Simulation summary

Ca5Y2Se8 (calcium yttrium selenide) (#71); DFT-r2SCAN; computed smallest direct band-gap energy Eg,dir 1.95 eV
TiC/HfO2(1.8 nm)/SiO2(0.7 nm) MOS structure whose oxygen and contact planes respectively contain 3 N and 4 Hf; PBE; threshold voltage (Vt) -0.406 V; log10 of the gate leakage J_leak -0.925 A/cm²; channel charge density 18.2 10¹²/cm²; effective metal work function 3.80 eV; interface separation work (W_sep) 7.95 J/m²